- Ag1 Au1 Cl6 (R-3, No. 148), -1.5% biaxial strain in the (0001) plane: r²SCAN+D3(BJ)-ATM total energy per atom referenced to zero strain 1.017 meV/atom, average in-plane stress (tensile positive) -0.489 GPa
- Cd2SiS4 (I-42m), +3% uniaxial strain along [100], other dimensions held: vdW-DF3-opt1 total energy per atom referenced to zero strain 3.285 meV/atom, σ (uniaxial, tension positive) 1.473 GPa
- WSSe (R3m), +1.5% biaxial strain in the (0001) plane, other dimensions held: rev-vdW-DF2 total energy per atom referenced to zero strain 6.831 meV/atom, average in-plane stress (tensile positive) 3.689 GPa
- Cu2 Ga2 S1 Te3 (C2, No. 5), +2% biaxial strain in the (001) plane, other dimensions held: PET-MAD-S 1.6 (machine-learned potential) total energy per atom referenced to zero strain 8.006 meV/atom, average in-plane stress (tensile positive) 2.449 GPa
- wurtzite ZnTe (P63mc), +1.12% shear strain between [1-100] and [11-20]: PBEsol total energy per atom referenced to zero strain 0.252 meV/atom, τ$_{shear}$ 0.261 GPa
- S2 Sc2 Se1 (Immm, No. 71), +2% uniaxial strain along [001]: LDA total energy per atom referenced to zero strain 1.671 meV/atom, σ (uniaxial, tension positive) 1.339 GPa
- CdI2-type SiS$_2$ (P-3m1, No. 164), +1% uniaxial strain along [11-20]: PET-OMat-S+D3(BJ) (machine-learned potential) total energy per atom referenced to zero strain 0.910 meV/atom, σ (uniaxial, tension positive) 1.653 GPa
- cubic GaN, +3% uniaxial strain along [111]: r2SCAN total energy per atom referenced to zero strain 11.67 meV/atom, σ (uniaxial, tension positive) 10.97 GPa